Formula & Space group & Case & Functional & Remark & Result \\
\hline
α-quartz SiO2 & P3221 & P on Si's site next to interstitial O, net spin 1 μB at charge 0 and 0 μB at charge -1, in a metastable form at charge 0 & DFT (r2SCAN) & this method missed its lab check & acceptor ionization energy (-/0) 2.13 eV; (-/0) charge transition level below the CBM 4.48 eV \\
hydroxylated monoclinic HfO$_{2}$($\bar{1}$11) slab carrying 2.3 bridging and 2.3 terminal OH groups per square nanometer & - & band of the W-O stretch of O bonded to three Hf and W (mixed with the symmetric Hf-O stretch of O bonded to three Hf and W; one mode per cell) at the reacting site after the step O-H* + WF6 → O-WF5* + HF, 1.3 nm² cell & DFT-PBEsol & other bonds also changed, which the equation doesn't show; the product may have lower forms & average length of the stretching bonds 1.992 Å \\
reaction Mo(C6H6)(CO)3* → Mo(cyclo[CCHCHCHCHCH])(CO)3* + H* on Mo(110) precovered with 11.4 H per nm² & - & 1.75 nm² cell & rev-vdW-DF2 & this method missed its lab check on clean surfaces' barriers; the barrier may be too high, as the path starts above the reactants' lowest state; it binds differently on the clean surface & change in apparent activation energy relative to the clean surface, both measured from the gas phase 1.98 eV \\
amorphous In-Ga oxide (In:Ga = 2:1) & - & O atom (bonded to 4 In; 3.38 Å from the defect) at interstitial H (charge +1; as a hydroxyl; nearest metals In at 2.3 Å, In at 2.6 Å, In at 2.7 Å, In at 2.7 Å and Ga at 3.0 Å) & DFT (r2SCAN) & such values missed their lab check; a learned potential made the glass & nuclear quadrupole coupling constant C_Q of ¹⁷O 1.89 MHz; quadrupolar asymmetry parameter η$_{Q}$ 0.31 \\
amorphous Ga$_{2}$O$_{3}$ & - & O atom (bonded to 3 Ga; 3.14 Å from the defect) at an O vacancy holding one H (charge -1; as H on metal; the missing O was bonded to 3 Ga; nearest metals Ga at 1.5 Å, Ga at 1.8 Å, Ga at 2.2 Å, Ga at 3.3 Å and Ga at 3.4 Å) & LAK on r2SCAN geometries & such values missed their lab check; a learned potential made the glass; metals trap two of the electrons & nuclear quadrupole coupling constant C_Q of ¹⁷O 4.56 MHz \\
a-GaZnO (Ga:Zn = 5:1) & - & O atom (bonded to 3 Ga; to 2 Ga without the defect; 3.70 Å from the defect) at interstitial H (charge -1; as H on metal; nearest metals Ga at 1.7 Å, Ga at 1.9 Å, Ga at 2.7 Å, Ga at 3.3 Å and Ga at 3.4 Å) & HSE06 on r2SCAN geometries & such values missed their lab check; a learned potential made the glass; usually not the lowest form at this charge & nuclear quadrupole coupling constant C_Q of ¹⁷O 6.55 MHz \\
the gas-phase protolysis IrCl3 + HCOOH → Ir(HCOO)Cl2 + HCl & - & - & PW6B95-D3(BJ)//ωB97X-D3(BJ) & the same calculation in ωB97M-V missed its lab check on transition metals' reaction enthalpies; strong spin-orbit coupling is left out & heat of reaction ΔH at 298 K -20.9 kJ/mol \\
monoclinic ZrO$_{2}$ & P2$_{1}$/c, no. 14 & carbon dopant on an oxygen site (CO), on the O site with 3 Zr neighbours at a mean 2.09 Å, net spin 1 μB at charge +3 and 2 μB at charge +2 & DD-r2SCAN & it has rearranged away from the named sites; one charge is never the lowest (negative U); the spin is unsure; the host also self-traps holes; such values missed their lab check & vertical photoluminescence energy for hole capture at charge +2 1.23 eV \\
4H-SiC & P6$_{3}$mc, no. 186 & silicon-vacancy pair (SiC–VC), on the quasi-cubic site of C and the quasi-cubic site of C, net spin 0 μB at charge +2 and 1 μB at charge +1 & HISS & such barriers missed their lab check, and real ones can be far lower & electron capture barrier from Marcus theory (initial charge state +2) 0.94 eV; hole capture barrier E$_{b}$ (classical, CCD, initial charge state q = +1) 0.42 eV; Marcus activation energy for hole capture by the defect in charge state +1 0.37 eV \\
bare bixbyite In2O3(111) & - & recoil ejection of In from the surface, kick 25° from the outward normal at a random open azimuth to the In atom, which has 5 In-O bonds to the surface and lies 0.87 Å below the highest atom, 1.78 nm² cell at 0 K & PBEsol on r2SCAN geometries & not checked against measurements & energy to remove a neutral In atom to infinity without relaxation 11.97 eV \\
polar Pca2_1 HfO$_{2}$(001) slab between the Ti faces of two TiN(111) electrodes shorted together & - & 8 cation planes thick, rock-salt TiN strained to fit the film, abrupt single-domain model, polarization counted from cubic fluorite, with 1/2 O added for each outermost cation at its top interface, polarized away from the top interface, at the interface that the polarization points away from & r2SCAN+rVV10 & not checked against measurements & distance along the interface normal from the film's last cations to the 1st electrode layer 2.84 Å; rumpling of the electrode's first atomic plane 0.14 Å; electrode Bader charge (half nearest the interface) 9.07 e/nm²; mean Bader charge on the outermost oxygen atoms of the film -1.40 e; maximum height of the film's O atoms above its outermost cation plane 1.66 Å \\
hydrogen-passivated Ge(100)-2×1 surface with a single H on every dimer atom & - & reacted RuO4 (split into GeHO3Ru (with GeH from the slab, on Ge) and O (on Ge)), coverage 0.78 per nm² & r2SCAN on r2SCAN+rVV10 geometries & other products may be lower & ΔE$_{vac}$ (adsorbate-covered minus adsorbate-free surface) 0.30 eV \\